Computed values

Ti2WCu (space group P4/mmm), neutral W vacancy, 32-atom cell, from the pure elements; DFT-PBEsol; defect formation enthalpy ΔHf: 2.03 eV
BaCu2Sb2 (space group P4/nmm), neutral V_Ba defect, supercell of 30 atoms; r²SCAN+SOC; mean density of states in a window of roughly ±0.4 eV centred on EF: 0.372 states/eV per atom
V2Pt (space group Fmmm); DFT (LDA) (remark: doubtful: it includes the strain energy of another functional's geometry); formation energy per atom: -0.33 eV per atom
Mg3Y3IrPt2 (space group P-62m); MACE-MPA-0 (machine-learned potential); elastic stiffness c44: 48.08 GPa; VRH Poisson's ratio: 0.324; vL (polycrystal): 3.950 km s⁻¹; polycrystalline shear wave velocity: 2.014 km s⁻¹; Debye characteristic temperature from elastic data: 242.4 K
SnSi7 (space group P21/m); rev-vdW-DF2; mean density of states in a window of roughly ±0.4 eV centred on EF: 0.126 states/eV per atom
YSc2Al3N6 (space group P-3m1), P_N defect (next to 6 Al), site fraction 1/24; DFT-HSE06; calculated width of the largest electronic gap close to EF: 0.570 eV; calculated energy separation between the highest filled and lowest empty states: 0.570 eV
Mg2Pd3Sb (space group P-3m1); vdW-DF3-opt1; mean density of states in a window of roughly ±0.4 eV centred on EF: 0.346 states/eV per atom
Cs3Y3Zn3BiSe8 (space group Cm), middle impurity pair; DFT-r2SCAN (remark: doubtful); pair interaction energy (negative = attractive): -0.272 eV
Cs2Y2S3Te (11-20) surface (space group P3m1), slab thickness = 6.2 Å; DFT-PBEsol; calculated lowest direct bandgap: 1.464 eV
orthorhombic perovskite CaRuO3 (001) surface, slab thickness = 5.3 Å; DFT-PBEsol (remark: doubtful: the result may have an error that comes from the set-up or the analysis); maximum site-projected spin moment: 0.826 Bohr magnetons
Sn2Mo2S7Te (space group Cm), Ta substituting for Mo, 1 in 6; DFT-HSE06; ΔE_sub: -1.39 eV
Cd4SeSTe2 (space group I-4); SevenNet-l3i5 (machine-learned potential); formation energy per atom: -0.54 eV per atom
MgLa2Y (100) surface (space group C2/m), slab thickness = 13.1 Å; MACE-MPA-0 (machine-learned potential); surface energy per unit area: 0.71 J m-2
Cu7Al (space group Fm-3m), neutral V_Cu defect (next to 2 Al and 10 Cu), Cu-rich environment, 32 atoms per supercell; DFT-HSE06 (remark: doubtful: it includes the strain energy of another functional's geometry); defect formation enthalpy ΔHf: 1.09 eV
Hf3S2SeTe3 (space group Cm), atomically thin sheet, number of layers: 2; r²SCAN+D3(BJ); mean density of states in a window of roughly ±0.2 eV centred on EF: 0.108 states/eV per atom
MgHgZn3Te5 (space group R3m), Bi_Mg defect, site fraction 1/4; DFT-HSE06; calculated width of the largest electronic gap close to EF: 1.219 eV; calculated energy separation between the highest filled and lowest empty states: 0.000 eV